Simulation summary

- C10H12Br10S8 [P-1]: r2SCAN+rVV10 shifted to the HSE06 gap n(589 nm) at 12° from the b axis 1.76, real part of the refractive index at 589 nm with the electric field 42° off the a axis 2.54, refractive index at 27° from [001] at a wavelength of 589 nm 3.00
- Rb2CaThTe4 [P2/m]: r2SCAN+rVV10 shifted to the HSE06 gap refractive index at 31° from [001] at a wavelength of 589 nm 2.52, real part of the refractive index at 589 nm with the electric field 13° off the a axis 2.74, refractive index at 589 nm for light polarized along b 2.76
- W2O2(PO4)(P2O7) [P-1]: r2SCAN+U shifted to the HSE06 gap real part of the refractive index at 589 nm with the electric field 14° off the a axis 1.84, refractive index at 16° from [001] at a wavelength of 589 nm 1.90, RI (λ = 589 nm, close to the ac-plane normal) 1.95
- RbTlSiSeS2 [C2/m]: r2SCAN+rVV10 shifted to the HSE06 gap real part of the refractive index at 589 nm with the electric field 20° off the a axis 2.33, refractive index at 589 nm for light polarized along b 2.41, refractive index at 55° from [001] at a wavelength of 589 nm 2.48
- Na3NpO4(OH)2·6H2O [C2/c]: r2SCAN shifted to the HSE06 gap+SOC index of refraction along a at a wavelength of 589 nm 1.58, refractive index at 589 nm for light polarized along b 1.66, index of refraction at 589 nm for light polarized perpendicular to the ab-plane 1.72
- Sr2SnAsP [P2_1/m]: r2SCAN+rVV10 shifted to the HSE06 gap real part of the refractive index at 589 nm with the electric field 41° off the a axis 3.30, refractive index at 589 nm for light polarized along b 3.94, refractive index at 24° from [001] at a wavelength of 589 nm 4.02
- YInSe3 [R3m]: r2SCAN+rVV10 shifted to the HSE06 gap ordinary-ray index of refraction at a wavelength of 589 nm 2.83, refractive index along the c axis at 589 nm 3.03
- Ba2LaBiO6 [R-3]: r2SCAN shifted to the HSE06 gap ordinary-ray index of refraction at a wavelength of 589 nm 2.10, refractive index along the c axis at 589 nm 2.07
- TlPrP2Se6 [P2_1/c]: r2SCAN+rVV10 shifted to the HSE06 gap refractive index at 589 nm for light polarized along b 2.95, real part of the refractive index at 589 nm with the electric field 5° off the a axis 2.97, n(589 nm) nearly ⊥ ab 3.14
- SeBr3Cl [Pmn2_1]: r2SCAN+rVV10 shifted to the HSE06 gap index of refraction along a at a wavelength of 589 nm 3.87, refractive index at 589 nm for light polarized along b 2.41, refractive index along the c axis at 589 nm 2.54
- K3V5S10 [P1]: r2SCAN shifted to the HSE06 gap refractive index at 33° from [001] at a wavelength of 589 nm 1.87, real part of the refractive index at 589 nm with the electric field 14° off the a axis 2.05, RI (λ = 589 nm, close to the ac-plane normal) 2.45
- Pb2Mg(BO3)2 [C2/m]: r2SCAN shifted to the HSE06 gap+SOC n(589 nm) nearly ⊥ ab 2.13, refractive index at 589 nm for light polarized along b 2.28, real part of the refractive index at 589 nm with the electric field 8° off the a axis 2.34
- Rb2KAs2Cl9 [P321]: r2SCAN+rVV10 shifted to the HSE06 gap ordinary-ray index of refraction at a wavelength of 589 nm 2.15, refractive index along the c axis at 589 nm 2.16
- K2SrCl4 [Pbam]: r2SCAN+rVV10 shifted to the HSE06 gap index of refraction along a at a wavelength of 589 nm 1.60, refractive index at 589 nm for light polarized along b 1.60, refractive index along the c axis at 589 nm 1.61
- NaCuZrCl6 [P-31c]: r2SCAN+rVV10 shifted to the HSE06 gap ordinary-ray index of refraction at a wavelength of 589 nm 2.08, refractive index along the c axis at 589 nm 1.89
- CaMn4O8 [P-1]: r2SCAN+U shifted to the HSE06 gap RI (λ = 589 nm, close to the ac-plane normal) 1.96, refractive index at 48° from [001] at a wavelength of 589 nm 2.29, real part of the refractive index at 589 nm with the electric field 20° off the a axis 2.42
- Cu2SiTe3 [Cc]: r2SCAN+rVV10 shifted to the HSE06 gap refractive index at 9° from [001] at a wavelength of 589 nm 2.95, refractive index at 589 nm for light polarized along b 3.26, refractive index at 589 nm nearly normal to the bc plane 3.71
- Sr2MgO2Cl2 [I4/mmm]: r2SCAN shifted to the HSE06 gap ordinary-ray index of refraction at a wavelength of 589 nm 1.79, refractive index along the c axis at 589 nm 1.84
- Sr2ZnO2BrCl [I4mm]: r2SCAN shifted to the HSE06 gap ordinary-ray index of refraction at a wavelength of 589 nm 1.90, refractive index along the c axis at 589 nm 1.91
- Ag2PbF6 [P-1]: r2SCAN+rVV10 shifted to the HSE06 gap n(589 nm) at 9° from the b axis 1.71, n(589 nm) nearly ⊥ ab 2.49, real part of the refractive index at 589 nm with the electric field 3° off the a axis 4.20
- C8H6AgN3 [P21/c]: r2SCAN+rVV10 shifted to the HSE06 gap real part of the refractive index at 589 nm with the electric field 26° off the a axis 2.04, refractive index at 61° from [001] at a wavelength of 589 nm 2.13, refractive index at 589 nm for light polarized along b 2.15
- WSi2O6 [C2/c]: r2SCAN+U shifted to the HSE06 gap refractive index at 4° from [001] at a wavelength of 589 nm 1.89, refractive index at 589 nm for light polarized along b 1.93, refractive index at 589 nm nearly normal to the bc plane 1.96
- InGaCrF6 [C2]: r2SCAN+U shifted to the HSE06 gap refractive index at 21° from [001] at a wavelength of 589 nm 1.59, real part of the refractive index at 589 nm with the electric field 19° off the a axis 1.61, refractive index at 589 nm for light polarized along b 1.61
- C8H7N3O3S [P-1]: r2SCAN+rVV10 shifted to the HSE06 gap real part of the refractive index at 589 nm with the electric field 28° off the a axis 1.64, refractive index at 21° from [001] at a wavelength of 589 nm 1.84, n(589 nm) at 20° from the b axis 2.00